Computed values

When CdZnPb2As4 [I-4] is calculated with r2SCAN, the density of states within about 0.4 eV of the Fermi level is 0.091 states/eV per atom.

When a tin substitutional on aluminum (site 2 of 3) in La2Au3GaAl4 [P-4m2, tetragonal] (doped with 12.5% tin) is calculated with HSEsol, the density of states within about 0.4 eV of the Fermi level is 0.345 states/eV per atom.

When a neutral vacant aluminum site (7-fold site) in Sr3Zn2Al7 [C2/m, monoclinic] (calculated in a cell of 36 atoms) is calculated with r2SCAN+rVV10, the density of states within about 0.4 eV of the Fermi level is 0.364 states/eV per atom.

We ran r2SCAN on BaMg7Al5 [Cm, monoclinic] and found that its density of states within about 0.4 eV of the Fermi level is 0.379 states/eV per atom.

We ran MS1 on a zirconium substitutional on niobium in NbS [P3m1, trigonal] (sublattice concentration 1/18) and found that its density of states within about 0.4 eV of the Fermi level is 0.589 states/eV per atom.

We ran r2SCAN on a neutral La vacancy in La2Pd3Zn6 [P31m] (33-atom cell) and found that its density of states within about 0.4 eV of the Fermi level is 0.460 states/eV per atom.

We ran rVV10 on neutral selenium on the molybdenum site in TiMoSe4 [Cm, monoclinic] (calculated in a cell of 36 atoms) and found that its density of states within about 0.4 eV of the Fermi level is 0.525 states/eV per atom.

When a lithium substitutional on copper in Pt3Cu2 [P-3m1, trigonal] (sublattice concentration 1/14) is calculated with r2SCAN, the density of states within about 0.4 eV of the Fermi level is 0.754 states/eV per atom.

We ran optB88-vdW on a tellurium substitutional on sulfur in NbMoSSe3 [Pmm2, orthorhombic] (sublattice concentration 1/4) and found that its density of states within about 0.4 eV of the Fermi level is 0.549 states/eV per atom.

We ran HSE06 on a palladium substitutional on platinum in YPt2Ge [P63/mmc, hexagonal] (sublattice concentration 1/16) and found that its density of states within about 0.4 eV of the Fermi level is 0.286 states/eV per atom.

We ran BEEF-vdW on Zn2IrPd5 [Cmmm, orthorhombic] and found that its density of states within about 0.4 eV of the Fermi level is 0.892 states/eV per atom.

When neutral carbon in an interstitial position in Zr4NiS8 [C2/m, monoclinic] (calculated in a cell of 26 atoms) is calculated with PBEsol, the density of states within about 0.4 eV of the Fermi level is 0.347 states/eV per atom.